Relaxed structures from a DFT study of the aqueous cleavage of the Si-O bond of Si(OH)3-OGe(OH)3 (a cluster model of SiGe's oxide) by H2PO4⁻; 3 further explicit waters

They can include metastable forms and fragments. Learned potentials proposed many of the starting structures.

The reactants' complex (1 Ge, 14 H, 14 O, 1 P and 1 Si atoms, charge -1, singlet), relaxed in B3LYP-D4 in a continuum of water:
31
pbc="F F F"
O 0.271 2.942 -1.048
Ge -1.299 2.41 -0.439
O -2.56 3.599 -0.767
O -1.755 0.828 -1.112
O -1.285 2.313 1.334
Si -0.418 1.492 2.449
O 1.176 1.82 2.385
O -1.02 1.988 3.883
O -0.59 -0.125 2.2
O 0.579 -0.52 -1.502
P 1.805 -0.421 -0.471
O 3.032 -1.06 -1.047
O 1.371 -1.303 0.789
O 1.888 1.035 -0.074
O 2.836 -3.511 -2.154
O 0.228 -2.885 -2.554
O -2.731 -0.88 0.833
H 0.96 2.271 -0.78
H -2.735 3.706 -1.717
H -0.936 0.3 -1.302
H 1.597 1.547 1.525
H -0.66 1.607 4.698
H -1.443 -0.444 1.78
H 2.972 -2.634 -1.705
H 0.629 -0.91 1.328
H 0.422 -1.439 -1.901
H 3.005 -4.176 -1.469
H 1.138 -3.262 -2.424
H -0.359 -3.432 -2.01
H -2.538 -0.271 0.081
H -3.581 -0.584 1.192

The products' complex (1 Ge, 14 H, 14 O, 1 P and 1 Si atoms, charge -1, singlet), relaxed in B3LYP-D4 in a continuum of water:
31
pbc="F F F"
O -0.834 -0.624 3.352
Ge 0.192 -1.726 2.441
O -0.728 -2.704 1.253
O 0.834 -2.772 3.726
O 1.479 -0.927 1.541
Si -0.749 1.525 -1.4
O 0.716 2.162 -1.072
O -1.268 2.061 -2.84
O -1.881 1.936 -0.307
O 0.468 -1.388 -3.331
P 0.315 -1.336 -1.841
O -0.544 -2.605 -1.402
O 1.576 -1.252 -1.02
O -0.648 -0.126 -1.427
O 1.566 1.76 1.468
O -0.511 0.542 -4.901
O -1.009 1.859 2.257
H -0.945 0.269 2.933
H -1.525 -3.117 1.624
H 1.39 -3.487 3.376
H 1.1 2.036 -0.167
H -0.998 1.549 -3.654
H -1.629 1.932 0.652
H -0.635 -2.681 -0.412
H 1.48 -1.099 0.538
H 1.639 0.776 1.574
H 2.377 2.145 1.833
H -0.115 -0.204 -4.371
H 0.231 0.927 -5.391
H -1.302 2.559 2.86
H -0.041 2.006 2.106

An intermediate (1 Ge, 14 H, 14 O, 1 P and 1 Si atoms, charge -1, singlet), relaxed in B3LYP-D4 in a continuum of water:
31
pbc="F F F"
O -1.628 -1.67 1.68
Ge -1.705 0.092 1.533
O -0.242 0.869 2.178
O -3.051 0.428 2.654
O -2.203 0.736 -0.041
Si -1.439 0.608 -1.53
O -1.675 -0.703 -2.569
O -0.168 1.675 -1.834
O -2.646 1.523 -2.359
O -0.174 -0.449 -0.673
P 0.689 -1.702 -0.86
O 2.145 -1.28 -1.295
O 0.69 -2.553 0.374
O 0.148 -2.474 -2.127
O 3.254 0.158 0.593
O 1.305 2.193 0.43
O 1.786 -1.057 2.492
H -0.821 -2.048 1.257
H 0.287 1.386 1.502
H -3.29 1.368 2.67
H -2.344 -0.562 -3.253
H -0.447 2.458 -2.332
H -2.997 2.268 -1.854
H 1.441 -1.71 1.842
H -0.617 -1.948 -2.517
H 4.214 0.168 0.729
H 2.647 -0.746 -0.598
H 2.078 1.59 0.418
H 0.845 2.038 -0.429
H 1.07 -0.383 2.525
H 2.851 -0.276 1.395
